Calculated properties

## (11-24)-oriented hexagonal Co1 Ge1 H2 U1 surface (P6$_{3}$/mmc)
PBEsol results
work function φ: 3.90 eV

## (010)-oriented monoclinic Be1 F2 surface (C2/m)
r²SCAN+rVV10 results
specific surface energy: 0.31 J/m^2

## tetragonal O1 Sc1 Ti1 (P4/nmm)
r²SCAN results
compression modulus: 149 GPa

## Ba6Ti3Te2O18 (Imm2)
r²SCAN results
calculated density: 5.99 g/cm3
crystal binding energy relative to isolated atoms: 5.61 eV/atom

## orthorhombic Br4 Ge2 Se4 Si1 (P222$_{1}$), point defect S$_{\mathrm{Br}}$
the study of a defect (r²SCAN+rVV10, along one configuration coordinate) results
defect luminescence FWHM at 300 K: 0.39 eV
HR factor of the defect: 9.9

## SrC$_{2}$-II (C2/c)
r²SCAN results
theoretical band gap: 2.54 eV

## (001)-oriented tetragonal Lu1 P2 Ru2 surface (I4/mmm)
r²SCAN results
specific surface energy: 1.30 J/m^2

## orthorhombic Ga1 H1 S1 Si1 (Pnma)
derived from a search for surface states (r²SCAN) results
semi-local surface gap normalised to the bulk value, E$_{g}$,surf/E$_{g}$,bulk: 55 %